Ba(OH)Br (space group P63mc); DFT-HSE06; calculated band gap 5.8 eV
Ba₄IrI₂Br (space group P2/m); r²SCAN+rVV10; real part ε_1 of the complex permittivity for 633 nm light 5.9; ε_2 at 633 nm 2.2
Rb3TiBr6 (space group P21/c); r²SCAN+U+rVV10; mean atoms-in-molecules (AIM) charge on Rb 0.85 e; mean atoms-in-molecules (AIM) charge on Ti 1.83 e; mean atoms-in-molecules (AIM) charge on Br -0.73 e
TlGeSbO₄ (space group P2₁/m); r²SCAN+rVV10; effective mass of electrons 0.84 m₀
La₂Pd₃AgSb₄ (space group P4̄m2); DFT-r2SCAN; per-atom electron population of the occupied Ag(4d) states 9.8; DOS-weighted average of E − E_F over occupied Ag 4d states -5.51 eV; per-atom electron population of the occupied Sb(5s) states 1.6; DOS-weighted average of E − E_F over occupied Sb 5s states -9.92 eV; per-atom electron population of the occupied Sb(5p) states 3.5; DOS-weighted average of E − E_F over occupied Sb 5p states -3.57 eV
C₈H₁₀N₄O₄S (space group P1̄); r²SCAN+rVV10; effective mass of electrons 4.40 m₀
Zr3FeZn2 (space group Cmmm); DFT-r2SCAN; density of states at the Fermi level 0.56 per eV per atom
Ca₄MgGa (space group C2/c); DFT-r2SCAN; Ga quadrupolar coupling magnitude 37.6 MHz; maximum gallium nuclear quadrupole resonance (NQR) frequency 19.8 MHz
K₂CN₂ (space group C2/m); DFT-r2SCAN; electron effective mass at 35° from the normal to the ab plane 0.61 m₀; electron mass parallel to the b-axis 0.76 m₀; effective electron mass at 35° to the a direction 0.79 m₀
C₂₆H₂₈N₆ (space group P1̄); r²SCAN+rVV10; elastic tensor component C11 26.6 GPa; elastic tensor component C12 4.2 GPa; elastic tensor component C13 4.9 GPa; elastic tensor component C22 20.0 GPa; elastic tensor component C23 12.8 GPa; elastic tensor component C33 18.6 GPa
AuIrBr₄ (space group C2/c); r²SCAN+rVV10; mean atoms-in-molecules (AIM) charge on Au 0.22 e; mean atoms-in-molecules (AIM) charge on Ir 0.67 e; mean atoms-in-molecules (AIM) charge on Br -0.22 e
NbV4N2 (space group C2/m); DFT-r2SCAN; per-atom electron population of the occupied Nb(4d) states 4.3; DOS-weighted average of E − E_F over occupied Nb 4d states -2.07 eV; per-atom electron population of the occupied V(3d) states 3.7; DOS-weighted average of E − E_F over occupied V 3d states -2.45 eV; per-atom electron population of the occupied N(2p) states 4.1; DOS-weighted average of E − E_F over occupied N 2p states -6.49 eV
Nb₄Mo₅ (space group P3̄m1); DFT-r2SCAN; ΔE_f -0.1 eV/atom
BaTaP (space group P4/nmm); r²SCAN+rVV10; 450 nm reflectance 40 %; 550 nm reflectance 35 %; 633 nm reflectance 32 %; 650 nm reflectance 32 %
Y₂IrCu₃Ge₄ (space group P4̄m2); DFT-r2SCAN; per-atom electron population of the occupied Y(4d) states 2.2; DOS-weighted average of E − E_F over occupied Y 4d states -2.80 eV; per-atom electron population of the occupied Ir(5d) states 8.1; DOS-weighted average of E − E_F over occupied Ir 5d states -3.08 eV; per-atom electron population of the occupied Cu(3d) states 9.7; DOS-weighted average of E − E_F over occupied Cu 3d states -3.82 eV
Ba3Pd2O7 (space group I4/mmm); DFT-r2SCAN; G 57.7 GPa; Young's modulus 149 GPa; Poisson ratio 0.29; ρ 6.96 g/cm³; bulk modulus (K) 117 GPa; A_U 0.20
K₂CuRhBr₆ (space group Fm3̄m); r²SCAN+rVV10; ΔE_f -1.0 eV/atom
Ti₆Ga₂C (space group P4/mmm); DFT-r2SCAN; G 81.0 GPa; Young's modulus 203 GPa; Poisson ratio 0.25; ρ 5.34 g/cm³; bulk modulus (K) 136 GPa; A_U 0.17
AgPdO(AsO₄) (space group C2/c); DFT-r2SCAN; elastic tensor component C11 150 GPa; elastic tensor component C12 86.0 GPa; elastic tensor component C13 72.0 GPa; elastic tensor component C22 225 GPa; elastic tensor component C23 85.7 GPa; elastic tensor component C33 159 GPa
Cs₂Hg₅ (space group C2/m); DFT-r2SCAN; CIELAB lightness L* 64; color coordinate a* -2; b* -2; chroma C* 3
CoNi3 (space group Pmmn); DFT-r2SCAN (remark: metallic, and in good metals electrons carry most of the heat); bulk modulus divided by modulus of rigidity 2.59; P-wave velocity V_P 6.04 km s⁻¹; v_t 3.05 km s⁻¹; mean sound velocity v_m 3.42 km s⁻¹; Θ_D 464 K; κ_min 1.4 W/mK
Mg3FeAl8Si10O36 (space group C2); r²SCAN+U; elastic tensor component C46 2.3 GPa
La₂Al₂GeS₈ (space group Cmc2₁); DFT-r2SCAN; n-type DOS effective mass 1.3 m₀; N_c at 300 K 3.5e+19 per cm³; CB1–CB2 separation 0.44 eV; m_h* 1.7 m₀; density-of-states mass m_d* for holes 3.0 m₀; N_V (300 K) 1.3e+20 per cm³
BiMg₂SbO₆ (space group R3), Mössbauer hyperfine parameters of 121Sb; DFT-r2SCAN; isomer shift at Sb nuclei (InSb standard) 7.65 mm/s; electric quadrupole interaction parameter eQV_zz for antimony -0.73 mm/s; EFG tensor eigenvalue V_zz for Sb 1.66 ×10²¹ V/m²; EFG asymmetry parameter η at the Sb site 0.00